Relaxed structures from a DFT study of the aqueous cleavage of the Si-Si bond of Si(OH)-Si at a corner of a ten-atom cage cut from silicon and capped with H, as on a (111) face (a cluster model of silicon) by HF2⁻ with NH4⁺; 3 further explicit waters, its parts already together

They can include metastable forms and fragments. Learned potentials proposed many of the starting structures.

The reactants' complex (2 F, 27 H, 1 N, 4 O and 10 Si atoms, singlet), relaxed in B3LYP-D4 in a continuum of water:
44
pbc="F F F"
O -0.648 -0.489 -1.946
Si 0.54 -0.238 -0.795
Si 0.903 2.078 -0.638
Si 2.572 2.527 0.95
Si 4.569 1.472 0.31
Si 4.232 -0.846 0.172
Si 3.558 -1.652 2.27
Si 1.555 -0.61 2.909
Si 1.894 1.708 3.042
Si -0.11 -1.056 1.315
Si 2.553 -1.291 -1.41
F -4.482 -1.936 -1.388
F -4.952 -0.324 -2.969
N -2.79 1.33 -2.256
O -4.309 -0.737 0.984
O -3.241 1.734 0.492
O -2.001 -2.747 -1.779
H -1.136 -1.366 -1.925
H -0.363 2.758 -0.244
H 1.31 2.615 -1.967
H 2.786 4.002 1.031
H 5.017 2 -1.009
H 5.634 1.77 1.308
H 5.501 -1.514 -0.242
H 4.617 -1.375 3.281
H 3.361 -3.127 2.206
H 1.121 -1.13 4.239
H 0.633 2.381 3.463
H 2.937 2.011 4.062
H -0.345 -2.525 1.239
H -1.385 -0.415 1.742
H 2.34 -2.763 -1.512
H 2.987 -0.805 -2.75
H -4.754 -1.076 -2.248
H -3.613 0.831 -2.64
H -1.965 0.691 -2.269
H -2.596 2.17 -2.809
H -2.978 1.586 -1.257
H -4.36 -1.219 0.122
H -3.684 -1.247 1.522
H -2.368 1.759 0.913
H -3.607 0.84 0.716
H -1.985 -3.289 -2.583
H -2.95 -2.488 -1.654

The products' complex (2 F, 27 H, 1 N, 4 O and 10 Si atoms, singlet), relaxed in B3LYP-D4 in a continuum of water:
44
pbc="F F F"
O 2.478 -0.876 0.395
Si 1.098 -1.679 0.039
Si 0.035 -0.835 -1.9
Si -2.263 -1.345 -1.994
Si -2.805 -3.086 -0.518
Si -2.408 -2.412 1.694
Si -3.65 -0.484 2.19
Si -3.126 1.28 0.732
Si -3.511 0.574 -1.474
Si -0.913 2.001 1.026
Si -0.117 -1.991 2.042
F 1.501 -3.213 -0.41
F 3.694 0.219 -1.448
N 2.533 2.59 -1.345
O 2.733 0.835 2.549
O 3.821 -1.478 -3.456
O 2.564 3.294 1.379
H -0.607 3.131 0.112
H 0.711 -1.461 -3.072
H 0.219 0.637 -2.003
H -2.593 -1.76 -3.388
H -1.985 -4.289 -0.833
H -4.239 -3.451 -0.68
H -2.828 -3.499 2.626
H -3.386 -0.078 3.599
H -5.103 -0.79 2.067
H -4.022 2.435 1.032
H -4.963 0.279 -1.633
H -3.157 1.663 -2.427
H -0.68 2.428 2.429
H 0.028 0.897 0.718
H 0.494 -3.163 2.73
H 0.051 -0.804 2.924
H 3.021 3.284 -1.92
H 3.007 1.646 -1.434
H 1.562 2.517 -1.667
H 2.544 2.894 -0.341
H 2.635 2.421 1.844
H 2.636 0.195 1.805
H 1.96 0.677 3.112
H 2.905 -1.72 -3.657
H 3.75 -0.832 -2.707
H 3.365 3.779 1.628
H 3.011 -0.431 -0.367

An intermediate (2 F, 27 H, 1 N, 4 O and 10 Si atoms, singlet), relaxed in B3LYP-D4 in a continuum of water:
44
pbc="F F F"
O -1.682 -1.503 -1.249
Si -1.227 -0.728 0.217
Si -1.755 -1.785 2.258
Si -0.333 -1.171 4.029
Si -0.032 1.155 4.067
Si 1.053 1.862 2.112
Si 3.081 0.715 1.859
Si 2.59 -1.567 1.654
Si 1.739 -2.227 3.735
Si 0.957 -1.878 -0.016
Si -0.27 1.432 0.215
F 0.049 2.986 -3.648
F -2.907 0.051 0.197
N 1.741 0.745 -3.428
O -0.535 -0.886 -3.594
O -1.804 1.509 -3.825
O -3.593 1.668 -1.827
H -2.61 -1.338 -1.483
H -3.158 -1.555 2.714
H -1.614 -3.264 2.091
H -0.944 -1.603 5.323
H 0.769 1.544 5.263
H -1.355 1.835 4.183
H 1.311 3.331 2.204
H 3.769 1.22 0.635
H 3.988 0.972 3.014
H 3.853 -2.318 1.379
H 2.675 -1.869 4.84
H 1.543 -3.704 3.784
H 0.805 -3.37 -0.116
H 1.668 -1.511 -1.287
H 0.644 1.577 -0.954
H -1.262 2.542 0.097
H -2.451 1.559 -3.067
H 1.296 1.682 -3.488
H 2.228 0.65 -2.53
H 0.984 0.025 -3.493
H 2.413 0.625 -4.193
H -0.904 -1.208 -2.729
H -0.654 -1.607 -4.231
H -0.803 2.354 -3.705
H -1.412 0.598 -3.798
H -4.466 1.386 -2.139
H -3.384 1.071 -1.07

An intermediate (2 F, 27 H, 1 N, 4 O and 10 Si atoms, singlet), relaxed in B3LYP-D4 in a continuum of water:
44
pbc="F F F"
O 0.151 -0.764 2.045
Si 1.381 -0.376 0.978
Si 1.572 1.89 0.439
Si 2.449 2.257 -1.714
Si 3.924 0.515 -2.251
Si 2.743 -1.493 -2.517
Si 1.079 -1.221 -4.148
Si -0.414 0.407 -3.371
Si 0.796 2.413 -3.374
Si -0.778 -0.058 -1.09
Si 1.842 -2.163 -0.449
F 2.7 -0.514 2.039
F -4.07 -0.463 2.173
N -2.046 -2.372 1.612
O -2.865 1.488 1.591
O -2.875 -0.538 4.695
O -1.072 1.111 3.53
H -2.13 1.5 2.266
H 2.505 2.583 1.388
H 0.264 2.586 0.591
H 3.229 3.531 -1.664
H 4.649 0.84 -3.514
H 4.951 0.366 -1.18
H 3.706 -2.552 -2.948
H 0.392 -2.532 -4.347
H 1.714 -0.869 -5.452
H -1.553 0.524 -4.339
H 1.448 2.718 -4.681
H -0.09 3.572 -3.057
H -1.777 1.05 -0.78
H -1.739 -1.229 -1.149
H 0.624 -2.994 -0.665
H 2.85 -3.083 0.174
H -3.444 -0.203 5.404
H -2.062 -2.723 0.649
H -2.08 -3.165 2.262
H -2.867 -1.759 1.77
H -1.168 -1.812 1.769
H -2.431 1.353 0.721
H -0.218 -0.039 2.613
H -3.541 0.437 1.874
H -3.448 -0.574 3.902
H -1.674 0.587 4.121
H -0.625 1.77 4.084
